First-principles data

monoclinic HfO2, Li-on-Hf substitution, charge -3
functional: DFT (r2SCAN)
Li off-centering distance d_off: 0.20 Å